DFT results

When CoRu7W2 (space group P3m1) is calculated with PBEsol+SOC, the net spin moment is 0.0 μB per atom. We ran MN15-L on rutile VO2 (space group P42/mnm) (-2.25% uniaxial strain along [110]) and found that its net spin moment is 0.3 μB per atom. When TaFePb2O6 (space group Pmm2) (+2% uniaxial strain parallel to [001]) is calculated with HSE12s (remark: not the ground state), the net spin moment is 0.5 μB per atom. We ran DFT (r2SCAN) on PdFe4Hf (space group F-43m) and found that its net spin moment is 1.6 μB per atom. We ran hybrid DFT (HSE06) on Co2Ta (space group Fd-3m) and found that its net spin moment is 0.7 μB per atom. When PtNO2F6 (space group Cmmm) (under an applied pressure of 2 GPa) is calculated with DFT-LDA, the net spin moment is 0.0 μB per atom. When Co6BaAs2 (space group P4/mmm) is calculated with MGGAC, the net spin moment is 1.1 μB per atom. When Ce5P4S (space group Immm) is calculated with DFT (PBEsol), the net spin moment is 0.2 μB per atom. When Cu6GdLaCa (space group P6/mmm) is calculated with DFT (r2SCAN), the net spin moment is 0.9 μB per atom. When GaCoOsZr (space group F-43m) (same cell size and shape as ZrFeCoGa) is calculated with DFT-LDA, the net spin moment is 0.0 μB per atom. When CoPd2Ni (space group I4/mmm) is calculated with DFT-LDA, the net spin moment is 0.8 μB per atom. We ran DFT (r2SCAN) on LuMn6FeO12 (space group C2/m) and found that its net spin moment is 1.4 μB per atom. We ran optPBE-vdW on ScGdSi (space group I4/mmm) and found that its net spin moment is 2.6 μB per atom. We ran PBEsol+SOC on MnCdOS (space group P4/nmm) (remark: not the ground state) and found that its net spin moment is 1.1 μB per atom. When VCaO2 (space group C2/m) is calculated with DFT-LDA, the net spin moment is 0.0 μB per atom. When Cu4InCo (space group Pm) is calculated with DFT (PBEsol), the net spin moment is 0.2 μB per atom.